{"compound": "Fr2CsK3Cl6", "space_group": "C2/m", "method": "DFT-PBEsol", "bulk modulus [GPa]": 16}
{"compound": "Fr3TeSe", "space_group": "P-6", "method": "r²SCAN+rVV10", "volume [Å³/atom]": 49.2}
{"compound": "Pd4S", "space_group": "P-421c", "system": "+2% uniaxial strain along [110]", "method": "SevenNet-l3i5 (machine-learned potential)", "energy relative to the unstrained cell [meV/atom]": 1.802, "uniaxial stress, positive in tension [GPa]": 1.919}
{"compound": "Cs4SnPbSb4", "space_group": "I222", "method": "DFT-HSE06", "volume [Å³/atom]": 48.9}
{"compound": "Mg2HfTiO6", "space_group": "R3", "method": "DFT-r2SCAN", "formation energy [eV/atom]": -3.32}
{"compound": "CaCu2Ag2", "space_group": "I4/mmm", "method": "DFT-r2SCAN", "resistivity from phonons at 300 K (in the basal plane) [μΩ cm]": 7.457, "resistivity from phonons at 300 K (along c) [μΩ cm]": 6.663, "electron-phonon coupling constant λ": 0.205, "electrons' mean free path at 300 K [nm]": 20.39}
{"compound": "MgScZr", "space_group": "P4/nmm", "method": "r²SCAN+rVV10", "density of states within about 0.2 eV of the Fermi level [states/eV per atom]": 0.831}
{"compound": "Sc2NS", "space_group": "P63/mmc", "method": "PET-OMat-S (machine-learned potential)", "bulk modulus [GPa]": 134}
{"compound": "La2SnSe", "space_group": "P4/mmm", "method": "MACE-MPA-0 (machine-learned potential)", "shear modulus (Hill average) [GPa]": 29.87, "Young's modulus (Hill average) [GPa]": 75.82, "elastic constant C11 [GPa]": 85.23, "elastic constant C12 [GPa]": 55.99, "elastic constant C13 [GPa]": 18.99, "elastic constant C33 [GPa]": 134.7}
{"compound": "La2InS4Cl", "space_group": "C2/m", "method": "mBEEF", "mean electron effective mass [m_e]": 0.30}
{"compound": "Mo3Ru", "space_group": "Immm", "experiment": "Mo3Ru (A15, Pm-3n): band gap 0 eV (a metal, no gap)", "method": "HSEsol+SOC", "calculated band gap [eV]": 0.00}
{"compound": "HfIr3", "space_group": "Pm-3m", "method": "AM05", "density of states within about 0.2 eV of the Fermi level [states/eV per atom]": 0.679, "mean Fermi velocity [10⁵ m/s]": 5.102}
{"compound": "Ba4As2HBr", "space_group": "R-3m", "method": "rSCAN", "volume [Å³/atom]": 35.4}
{"compound": "VAl5", "space_group": "P6_322", "method": "DFT-PBEsol", "elastic constant C33 [GPa]": 213.4, "elastic constant C44 [GPa]": 80.81, "Poisson's ratio (Hill average)": 0.236, "longitudinal speed of sound in a polycrystal [km/s]": 7.725, "transverse speed of sound in a polycrystal [km/s]": 4.539, "elastic Debye temperature [K]": 606.8}
{"compound": "TaPdCu4", "space_group": "F-43m", "method": "EAM (force field)", "bulk modulus [GPa]": 145}
{"compound": "YNi2B2C", "space_group": "I4/mmm", "system": "-1.2% equibiaxial strain in (100)", "method": "DFT-PBEsol", "volume [Å³/atom]": 10.4}